At the r2SCAN level, CdP2 (Pna21) shows an average linear CTE at 1000 K of 7.8 10⁻⁶/K and an average linear CTE at 1300 K of 7.9 10⁻⁶/K.
According to r2SCAN, BaZnAsF (P4/nmm) has an average linear CTE at 100 K of 11.8 10⁻⁶/K, an average linear CTE at 200 K of 15.4 10⁻⁶/K, an average linear CTE at 300 K of 16.3 10⁻⁶/K, an average linear CTE at 400 K of 16.6 10⁻⁶/K, an average linear CTE at 500 K of 16.8 10⁻⁶/K and an average linear CTE at 700 K of 16.9 10⁻⁶/K.
At the r2SCAN level, delta1-molybdenum mononitride shows an average linear CTE at 100 K of 3.2 10⁻⁶/K, an average linear CTE at 200 K of 6.4 10⁻⁶/K, an average linear CTE at 300 K of 7.8 10⁻⁶/K, an average linear CTE at 400 K of 8.5 10⁻⁶/K, an average linear CTE at 500 K of 8.8 10⁻⁶/K and an average linear CTE at 700 K of 9.2 10⁻⁶/K.
According to r2SCAN, Co7NiSi16 (Fm-3m) has an average linear CTE at 100 K of 2.7 10⁻⁶/K, an average linear CTE at 200 K of 6.6 10⁻⁶/K, an average linear CTE at 300 K of 8.2 10⁻⁶/K, an average linear CTE at 400 K of 8.8 10⁻⁶/K, an average linear CTE at 500 K of 9.2 10⁻⁶/K and an average linear CTE at 700 K of 9.5 10⁻⁶/K.
At the r2SCAN level, Cr3SnN (P-4m2) shows an average linear CTE at 1000 K of 12.7 10⁻⁶/K.
According to r2SCAN, Ba4Hf3O10 (I4/mmm) has an average linear CTE at 1000 K of 8.5 10⁻⁶/K and an average linear CTE at 1300 K of 8.5 10⁻⁶/K.
According to r2SCAN, dinickel silicide (Ni2Si) (Pnma) has an average linear CTE at 100 K of 6.0 10⁻⁶/K, an average linear CTE at 200 K of 9.7 10⁻⁶/K, an average linear CTE at 300 K of 10.9 10⁻⁶/K, an average linear CTE at 400 K of 11.4 10⁻⁶/K, an average linear CTE at 500 K of 11.7 10⁻⁶/K and an average linear CTE at 700 K of 11.9 10⁻⁶/K. In experiments on Ni2Si (Pnma), the linear thermal expansion coefficient is 19 10⁻⁶/K.
According to r2SCAN, LaRh3B2 (P6/mmm) has an average linear CTE at 100 K of 6.4 10⁻⁶/K, an average linear CTE at 200 K of 9.4 10⁻⁶/K, an average linear CTE at 300 K of 10.7 10⁻⁶/K, an average linear CTE at 400 K of 11.2 10⁻⁶/K, an average linear CTE at 500 K of 11.6 10⁻⁶/K and an average linear CTE at 700 K of 11.8 10⁻⁶/K.
At the r2SCAN level, Ni2Zn3Ge (Fd-3m) shows an average linear CTE at 1000 K of 16.9 10⁻⁶/K.
According to r2SCAN+rVV10, ZrSiTe (P4/nmm) has an average linear CTE at 100 K of 8.8 10⁻⁶/K, an average linear CTE at 200 K of 12.0 10⁻⁶/K, an average linear CTE at 300 K of 12.9 10⁻⁶/K, an average linear CTE at 400 K of 13.3 10⁻⁶/K, an average linear CTE at 500 K of 13.5 10⁻⁶/K and an average linear CTE at 700 K of 13.9 10⁻⁶/K.
At the r2SCAN level, C40 TiSi2 (P6222) shows an average linear CTE at 1000 K of 11.1 10⁻⁶/K and an average linear CTE at 1300 K of 11.2 10⁻⁶/K.
According to r2SCAN, ruthenium oxide (RuO2) (P4_2/mnm) has an average linear CTE at 100 K of 1.1 10⁻⁶/K, an average linear CTE at 200 K of 3.1 10⁻⁶/K, an average linear CTE at 300 K of 4.6 10⁻⁶/K, an average linear CTE at 400 K of 5.4 10⁻⁶/K, an average linear CTE at 500 K of 5.9 10⁻⁶/K and an average linear CTE at 700 K of 6.3 10⁻⁶/K. In the lab, it shows a linear thermal expansion coefficient of 3.6 10⁻⁶/K (polycrystal, 293 K).
At the r2SCAN level, chalcopyrite silver gallium diselenide shows an average linear CTE at 100 K of 3.5 10⁻⁶/K, an average linear CTE at 200 K of 6.2 10⁻⁶/K, an average linear CTE at 300 K of 6.9 10⁻⁶/K, an average linear CTE at 400 K of 7.2 10⁻⁶/K, an average linear CTE at 500 K of 7.3 10⁻⁶/K and an average linear CTE at 700 K of 7.5 10⁻⁶/K. Measurements on it find a linear thermal expansion coefficient of 6.5 10⁻⁶/K (chalcopyrite, 301 K, average over axes, X-ray powder diffraction).
According to r2SCAN, CaAl2O4 (P21/m) has an average linear CTE at 100 K of 2.2 10⁻⁶/K, an average linear CTE at 200 K of 5.8 10⁻⁶/K, an average linear CTE at 300 K of 7.8 10⁻⁶/K, an average linear CTE at 400 K of 8.9 10⁻⁶/K, an average linear CTE at 500 K of 9.5 10⁻⁶/K and an average linear CTE at 700 K of 10.1 10⁻⁶/K. In the lab, CaAl2O4 (P21/c) shows a linear thermal expansion coefficient of 6.5 10⁻⁶/K (273 to 1073 K).
According to r2SCAN, cobalt distannide (CoSn2) (I4/mcm) has an average linear CTE at 1000 K of 17.7 10⁻⁶/K.
At the r2SCAN level, defect chalcopyrite manganese gallium selenide shows an average linear CTE at 1000 K of 8.9 10⁻⁶/K and an average linear CTE at 1300 K of 8.9 10⁻⁶/K.
According to r2SCAN, Rh2Al5 (P6_3/mmc) has an average linear CTE at 100 K of 4.3 10⁻⁶/K, an average linear CTE at 200 K of 7.5 10⁻⁶/K, an average linear CTE at 300 K of 8.6 10⁻⁶/K, an average linear CTE at 400 K of 9.0 10⁻⁶/K, an average linear CTE at 500 K of 9.3 10⁻⁶/K and an average linear CTE at 700 K of 9.5 10⁻⁶/K.
According to r2SCAN, Ag2HgGeS4 (I-42m) has an average linear CTE at 100 K of 0.5 10⁻⁶/K, an average linear CTE at 200 K of 3.8 10⁻⁶/K, an average linear CTE at 300 K of 4.9 10⁻⁶/K, an average linear CTE at 400 K of 5.3 10⁻⁶/K, an average linear CTE at 500 K of 5.5 10⁻⁶/K and an average linear CTE at 700 K of 5.7 10⁻⁶/K.
According to r2SCAN, rhombohedral barium titanium oxide has an average linear CTE at 100 K of 6.4 10⁻⁶/K, an average linear CTE at 200 K of 9.2 10⁻⁶/K, an average linear CTE at 300 K of 9.9 10⁻⁶/K, an average linear CTE at 400 K of 10.2 10⁻⁶/K, an average linear CTE at 500 K of 10.3 10⁻⁶/K and an average linear CTE at 700 K of 10.4 10⁻⁶/K. When BaTiO3 (P4mm) is measured, the linear thermal expansion coefficient is 6 10⁻⁶/K (273 to 323 K).
According to r2SCAN+rVV10, ordered GaSb0.5As0.5 (I-42d) has an average linear CTE at 1000 K of 6.9 10⁻⁶/K and an average linear CTE at 1300 K of 6.9 10⁻⁶/K.
According to r2SCAN, tantalum(V) nitride (Ta3N5) (Cmcm) has an average linear CTE at 1000 K of 5.5 10⁻⁶/K and an average linear CTE at 1300 K of 5.6 10⁻⁶/K.
According to r2SCAN, Y3Pd2Si3 (Cmcm) has an average linear CTE at 1000 K of 13.0 10⁻⁶/K.
At the r2SCAN level, Sc2AsTe (P63/mmc) shows an average linear CTE at 100 K of 7.0 10⁻⁶/K, an average linear CTE at 200 K of 10.3 10⁻⁶/K, an average linear CTE at 300 K of 11.2 10⁻⁶/K, an average linear CTE at 400 K of 11.6 10⁻⁶/K, an average linear CTE at 500 K of 11.8 10⁻⁶/K and an average linear CTE at 700 K of 12.0 10⁻⁶/K.
At the r2SCAN+U level, MgVO3 (Cmcm) shows an average linear CTE at 100 K of -1.9 10⁻⁶/K, an average linear CTE at 200 K of 0.1 10⁻⁶/K, an average linear CTE at 300 K of 1.7 10⁻⁶/K, an average linear CTE at 400 K of 2.6 10⁻⁶/K, an average linear CTE at 500 K of 3.2 10⁻⁶/K and an average linear CTE at 700 K of 3.7 10⁻⁶/K.
According to r2SCAN, Ba2MnZn2As2O2 (I4/mmm) has an average linear CTE at 100 K of 11.5 10⁻⁶/K, an average linear CTE at 200 K of 15.0 10⁻⁶/K, an average linear CTE at 300 K of 15.8 10⁻⁶/K, an average linear CTE at 400 K of 16.2 10⁻⁶/K, an average linear CTE at 500 K of 16.3 10⁻⁶/K and an average linear CTE at 700 K of 16.4 10⁻⁶/K.
According to r2SCAN, La3CoAlS7 (P6_3) has an average linear CTE at 1000 K of 10.4 10⁻⁶/K and an average linear CTE at 1300 K of 10.4 10⁻⁶/K.
According to r2SCAN+rVV10, CuGa2AsTe2 (I-4m2) has an average linear CTE at 100 K of 4.5 10⁻⁶/K, an average linear CTE at 200 K of 7.2 10⁻⁶/K, an average linear CTE at 300 K of 8.0 10⁻⁶/K, an average linear CTE at 400 K of 8.2 10⁻⁶/K, an average linear CTE at 500 K of 8.4 10⁻⁶/K and an average linear CTE at 700 K of 8.5 10⁻⁶/K.
At the r2SCAN+rVV10 level, ordered InSb0.25As0.75 (P-43m) shows an average linear CTE at 100 K of 2.5 10⁻⁶/K, an average linear CTE at 200 K of 4.6 10⁻⁶/K, an average linear CTE at 300 K of 5.2 10⁻⁶/K, an average linear CTE at 400 K of 5.4 10⁻⁶/K, an average linear CTE at 500 K of 5.5 10⁻⁶/K and an average linear CTE at 700 K of 5.6 10⁻⁶/K.
According to r2SCAN, Mn5Ge3 (P6_3/mcm) has an average linear CTE at 100 K of 11.8 10⁻⁶/K, an average linear CTE at 200 K of 17.2 10⁻⁶/K, an average linear CTE at 300 K of 18.7 10⁻⁶/K, an average linear CTE at 400 K of 19.4 10⁻⁶/K and an average linear CTE at 500 K of 19.7 10⁻⁶/K.
According to r2SCAN, CuAlSeS (Cc) has an average linear CTE at 100 K of 4.1 10⁻⁶/K, an average linear CTE at 200 K of 7.4 10⁻⁶/K, an average linear CTE at 300 K of 8.7 10⁻⁶/K, an average linear CTE at 400 K of 9.2 10⁻⁶/K, an average linear CTE at 500 K of 9.4 10⁻⁶/K and an average linear CTE at 700 K of 9.7 10⁻⁶/K.
At the r2SCAN level, Zr5Ge3 (P6_3/mcm) shows an average linear CTE at 1000 K of 8.4 10⁻⁶/K and an average linear CTE at 1300 K of 8.5 10⁻⁶/K.
At the r2SCAN level, CaIr2Ge2 (I4/mmm) shows an average linear CTE at 1000 K of 9.9 10⁻⁶/K.